r2SCAN+rVV10 predicts that a (11-20)-oriented VCoSi surface (R-3m) (5.6 Å slab) has a work function of 4.47 eV.
AM05 predicts that Pt8Sb (C2/m) has a density of states within about 0.4 eV of the Fermi level of 0.957 states/eV per atom.
r²SCAN predicts that the (001) surface of Mn2VS4 (C2/m) (10.4 Å film) has a surface energy of 1.17 J/m².
r²SCAN predicts that Au substituting for Ag (site 2 of 2) in MgAg6Bi (P-6m2) (substitution level 1/18) has a lattice constant a of 6.081 Å, a lattice constant c of 4.773 Å, a mean distance from the doped site to its 12 nearest neighbours of 3.001 Å and a change in volume per atom of 0.024 %.
optB86b-vdW predicts that Cu substituting for Ir (site 1 of 2) in TaIr (Pmma) (1 in 12) has a density of states within about 0.4 eV of the Fermi level of 0.774 states/eV per atom.
r²SCAN gives a (100)-oriented CsCdAs surface (P4/nmm) (11.5 Å slab) an ionization potential of 2.98 eV.
HISS gives a (11-20)-oriented AgCuF6 surface (R-3) (5.2 Å slab) an ionization potential of 11.63 eV.
HSE predicts that the (110) surface of Ta2Ni5 (Ibam) (11.0 Å film) has a work function of 4.52 eV.
N12 predicts that In8Te2Se3S3 (Pm) has a calculated widest gap near the Fermi level of 0.576 eV and a calculated gap between filled and empty levels of 0.576 eV.
GGA-PBEsol gives a neutral Li-site vacancy in FrLiHgS2 (I-4m2) (25-atom supercell, elemental reference states) a defect formation energy of 2.96 eV.
r2SCAN+SOC predicts that Ti substituting for Cd in wurtzite CdSe (P63mc) (25% Ti) has a net spin moment of the cell of 1.978 μB, a largest spin moment on one atom of 1.604 μB and a largest orbital moment on one atom, in size of 0.027 μB.
r²SCAN predicts that NbMoAl2 (P4mm) has a transverse speed of sound in a polycrystal of 3.333 km/s and an elastic Debye temperature of 438.2 K.